We ran r2SCAN-D4/SMD//B3LYP-D4 on Zr–O bond cleavage in Zr(OH)$_{3}$-OZr(OH)$_{3}$ (a cluster model of ZrO$_{2}$) by HF in aqueous solution (2 additional explicit waters, etchant concentration 1 mol/L, via initial coordination of the entering group to the metal) (remark: this method missed its lab check; includes the metal's uptake of water; the metal may hold too few waters; forms with a further bridge, which can be much lower, were left out) and found that its Gibbs energy of the product complex relative to the separated reactants (25 °C) is -55.8 kJ/mol. We ran r2SCAN-D4/SMD//B3LYP-D4 on the aqueous SiF$_{3}$-OSi(OH)$_{3}$ + F⁻ reaction (Si–O cleavage, SiO$_{2}$ cluster model) (associative pathway, 2 additional explicit waters, etchant concentration 1 mol/L) (remark: this method missed its lab check) and found that its Gibbs energy of the product complex relative to the separated reactants (25 °C) is -50.8 kJ/mol. We ran ωB97M-V/SMD//B3LYP-D4 on Si-Si bond cleavage in Si(SiH$_{3}$)(OH)$_{2}$-SiH$_{3}$ (a cluster model of silicon) by OH⁻ in aqueous solution (no added explicit waters, c(etchant) = 1 mol dm⁻³, via an associative pathway) (remark: this method missed its lab check; with so few waters the separated reactants lie too high, so the etchant seems too reactive) and found that its Gibbs energy of the product complex relative to the separated reactants (25 °C) is -157.7 kJ/mol. When the B(OH)$_{2}$-OSi(OH)$_{3}$ + HF reaction in water (B–O cleavage, borosilicate glass cluster model) (associative pathway, 4 additional explicit waters, etchant concentration 1 mol/L) is calculated with ωB97M-V/C-PCM//B3LYP-D4 (remark: this method missed its lab check), the Gibbs energy of the product complex relative to the separated reactants (25 °C) is 20.7 kJ/mol. When the splitting of Ga(OH)$_{2}$(H$_{2}$O)-OGa(OH)$_{2}$(H$_{2}$O) (model cluster for Ga$_{2}$O$_{3}$) at its Ga–O bond by aqueous HF with two etchant molecules taking part (route starting with metal binding of the new group, in 1 M pre-associated etchant with 3 extra explicit solvent waters) is calculated with LC-ωPBE-D3(BJ)/SMD//B3LYP-D4 (remark: this method missed its lab check; includes the metal's uptake of water; the metal may hold too few waters; forms with a further bridge, which can be much lower, were left out), the Gibbs energy of the product complex relative to the separated reactants (25 °C) is -34.8 kJ/mol. When NH$_{3}$-assisted hydrolysis of the Si–Ge bond in the SiGe cluster model SiH$_{2}$(OH)-GeH$_{3}$ in aqueous solution (associative pathway, 3 additional explicit waters, etchant concentration 1 mol/L) is calculated with ωB97M-V/C-PCM//B3LYP-D4 (remark: this method missed its lab check), the Gibbs energy of the product complex relative to the separated reactants (25 °C) is -56.2 kJ/mol. We ran ωB97M-V/SMD//B3LYP-D4 on Sn–O bond cleavage in Sn(OH)$_{3}$-OSn(OH)$_{3}$ (a cluster model of SnO$_{2}$) by HF$_{2}$⁻ in aqueous solution (2 additional explicit waters, etchant concentration 1 mol/L, via initial coordination of the entering group to the metal) (remark: this method missed its lab check; includes the metal's uptake of water; the metal may hold too few waters; forms with a further bridge, which can be much lower, were left out) and found that its Gibbs energy of the product complex relative to the separated reactants (25 °C) is -105.8 kJ/mol. When the cleavage of the Sn-O bond in SnF$_{3}$-OSi(OH)$_{3}$ (a model cluster for Sn silicate) by aqueous HCl (route starting with metal binding of the new group, in 1 M pre-associated etchant with 3 extra explicit solvent waters) is calculated with ωB97M-V/SMD//B3LYP-D4 (remark: this method missed its lab check; includes the metal's uptake of water; the metal may hold too few waters; forms with a further bridge, which can be much lower, were left out), the Gibbs energy of the product complex relative to the separated reactants (25 °C) is -138.8 kJ/mol.